{"formula": "antifluorite Mg2Ge", "sg": "Fm-3m", "xc": "GGA-PBEsol", "remark": "doubtful: the gap is so narrow that the bands may be crossed or inverted", "calculated lowest direct bandgap [eV]": 0.916, "measured": "smallest direct gap = 1.64 eV (antifluorite, E0 transition at k = 0, tentative assignment, electroreflectance)"}
{"formula": "LuAlO3", "sg": "R-3c", "xc": "GGA-PBE", "calculated lowest direct bandgap [eV]": 5.247}
{"formula": "HfSnO4", "sg": "P4/mmm", "xc": "GGA-PBEsol", "calculated lowest direct bandgap [eV]": 0.882}
{"formula": "Li2SrTaNbO7", "sg": "I4mm", "case": "-1% uniaxial strain along [001]", "xc": "GGA-PBEsol", "calculated lowest direct bandgap [eV]": 1.990}
{"formula": "8H-SiC", "sg": "P63mc", "case": "+2% biaxial strain in the (0001) plane", "xc": "HSE06@PBE", "calculated lowest direct bandgap [eV]": 3.868, "measured": "unstrained SiC (cubic, F-43m): smallest direct gap = 6.0 eV (300 K)"}
{"formula": "ordered As2S1.5Te1.5", "sg": "R3m", "xc": "r2SCAN+rVV10", "calculated lowest direct bandgap [eV]": 0.354}
{"formula": "InBP2", "sg": "P-4m2", "case": "+2% biaxial strain in the (001) plane", "xc": "HSE", "calculated lowest direct bandgap [eV]": 1.196}
{"formula": "cubic CaTiO3", "case": "at 16 GPa", "xc": "HSE03", "calculated lowest direct bandgap [eV]": 3.745, "measured": "CaTiO3 (orthorhombic perovskite, Pnma) at ambient pressure: smallest direct gap = 3.5 eV (Gamma-Gamma, approximate)"}